Simulation summary

Q: What does r2SCAN+rVV10 give for one Re atom on a free-standing octahedral (1T) ZrS2 monolayer missing one S atom from its upper face (adsorbed state for incidence from below) (remark: this method missed its lab check)?
A: The h above the central plane of the sheet is -1.71 Å.

Q: What does r2SCAN give for an O atom (bonded to 1 Ga and 2 Zn; 3.34 Å from the defect) (the lower in shift of 2 such) at interstitial H (charge +1; as a hydroxyl; nearest metals Zn at 2.4 Å, Ga at 2.5 Å, Zn at 2.6 Å, Zn at 2.6 Å and Zn at 2.8 Å) in a-Ga-Zn-O (cation ratio Ga:Zn = 1:5) (remark: not checked against measurements; a learned potential made the glass; includes a lasting rearrangement of the glass; without the cell's charged background, about 0.2 eV higher per unit of positive charge; with the core hole its sign may differ)?
A: The initial-state chemical shift of the O 1s binding energy from its mean in the defect-free film is -0.49 eV and the initial-state O 1s core-level binding energy shift relative to the same atom in the defect-free structure is -0.07 eV.

Task: estimate the HSE06 on r2SCAN geometries result for Ga-substituted diamond (Fd-3m, Ga/(Ga+C) = 3.12%, Ga content 5.5×10²¹ cm⁻³) (neutral dopants arranged periodically, fixed undoped r2SCAN cell, without spin-orbit interaction) (remark: not checked against measurements).
Answer: calculated intrinsic band gap of the host material 5.296 eV

Q: What does ωB97M-V/C-PCM//B3LYP-D4 give for F⁻-induced cleavage of the Si-C bond of SiF3-C6H5 in water (cluster model of an as-deposited or plasma-treated low-k film) (explicit solvation by 3 further H2O, 1 mol dm⁻³ etchant, by an associative mechanism) (remark: this method missed its lab check)?
A: The G(first intermediate, adduct) − G(separated reactants) at 25 °C is -20.9 kJ mol⁻¹, the Gibbs free energy change ΔG on going from the separated reactants to the second TS (Si–O bond formation) at 25 °C is -4.1 kJ mol⁻¹, the relative Gibbs energy of the adduct INT2 (25 °C, separated reactants as zero) is -7.0 kJ mol⁻¹, the TS3 ΔG relative to infinitely separated reactants, Si-C cleavage and H transfer, 25 °C is 91.2 kJ mol⁻¹ and the free energy of the product complex with respect to the isolated reactants at 25 °C is -119.2 kJ mol⁻¹.

Q: What does r2SCAN give for an O atom (bonded to 3 Ga; 2.71 Å from the defect) at an O vacancy with one H 3.2 Å away (charge -1; as H on metal; the missing O was bonded to 1 In and 2 Ga; the metals nearest to the vacant site are In at 1.7 Å, Ga at 1.7 Å, Ga at 2.2 Å, Ga at 2.6 Å and Ga at 3.5 Å) in amorphous In-Ga oxide (In:Ga = 1:1) (remark: not checked against measurements; a learned potential made the glass; metals trap two of the electrons, and in HSE06 such forms are almost never as stable as charge +1; includes a lasting rearrangement of the glass; without the cell's charged background, about 0.2 eV higher per unit of positive charge; with the core hole its sign may differ)?
A: The initial-state chemical shift of the O 1s binding energy from its mean in the defect-free film is 0.08 eV and the initial-state O 1s core-level binding energy shift relative to the same atom in the defect-free structure is 0.24 eV.

Q: What does HSE06 give for Cl_Te in ordered Mg0.75Cd0.25Te [P-43m] (atomically ordered alloy) (remark: spin-orbit coupling matters here, and is left out; the host's gap may be too narrow; this method missed its lab check)?
A: The (+1/-1) transition level above the valence band is 2.35 eV and the (+1/-1) transition level below the conduction band is 0.40 eV.

Task: estimate the RPBE on r2SCAN geometries result for solute Cr atoms in TiSi2 [Cmcm] (Δμi ≤ 0 and vacancy E_f ≥ 0 as the only bounds on the rich limits, no limits from other compounds) (remark: the same calculation in r2SCAN missed its lab check; this route is in doubt).
Answer: equilibrium Ea for Ti-vacancy-assisted diffusion from the ground-state site, Ti-rich 8.06 eV and activation energy for Ti-vacancy-mediated diffusion at equilibrium under Si-rich conditions, referenced to the most stable site 5.32 eV

Q: What does PBEsol on HSE06 geometries give for the Cl_C-F_i complex in 4H-SiC (4H polytype, charge +1, spin 1/2, on the hexagonal site of C, about C1 symmetry, nucleus: Si with 3 C at 1.83 to 1.84 Å, 1 Cl at 2.55 Å and 1 Si at 2.63 Å, with the most spin)?
A: The spin density integrated over the atom's Voronoi cell is 0.237 electrons.

Task: estimate the harmonic transition-state theory on r2SCAN+rVV10//rev-vdW-DF2 result for the reaction Rh(MeCp)(chd)* → Rh(chd)* + (MeCp)* on Rh(211) precovered with 11.2 H per nm² (1.78 nm² cell, chd: 1,3-cyclohexadiene) (remark: the same calculation in rev-vdW-DF2 missed its lab check on clean surfaces' barriers; an adsorbate's ring lies on the surface, and has nearly left its metal; the slab's lower magnetic state isn't used; may be too fast, as any rise to the separated fragments isn't counted).
Answer: log10 of the forward rate constant in s⁻¹ at 200 °C 9.8, log10 of the forward rate constant in s⁻¹ at 300 °C 10.4 and log10 of the forward rate constant in s⁻¹ at 400 °C 10.8

Task: estimate the rev-vdW-DF2 on r2SCAN+rVV10 geometries result for one H2 molecule on free-standing graphene with a trivacancy (remark: r2SCAN+rVV10 missed its lab check on the few such cases measured; bonds of the sheet break open; one such state, which may not be the lowest).
Answer: dissociative chemisorption energy relative to the free gas molecule -2.85 eV

Task: estimate the r2SCAN-D4/SMD//B3LYP-D4 with no outer waters result for the aqueous conversion of [Ni(HO2)(H2O2)(O2)(H2O)3] (octahedral, quartet, ligand bound by 2 O and 1 OH, protonated at O ×2 and coordinated O) to [Ni(HO2)(H2O2)(O2)(H2O)2] (square pyramidal, doublet, ligand bound by 2 O and 1 OH, protonated at O ×2 and coordinated O) (balanced by liquid water; ligand, in any protonation state: peroxide) (remark: not checked against measurements; a ligand is largely a radical, so the oxidation state is only formal).
Answer: standard Gibbs energy change at 25 °C 34.1 kJ mol⁻¹

Q: What does PBEsol on HSE06 geometries give for the La_Zr-Ta_Zr complex in monoclinic ZrO2 [P21/c] (charge +1, spin 1/2, about C1 symmetry, nucleus: La with 7 O at 2.24 to 2.46 Å, part of the defect, 4.42 Å from the atom with the most spin) (remark: hardly checked against measurements for such a metal; a lower, rearranged state exists; the isotropic part lacks core polarization)?
A: The isotropic HFCC for lanthanum-139 is 61.8 MHz and the b(¹³⁹La) (A∥ = a_iso + 2b) is 35.1 MHz.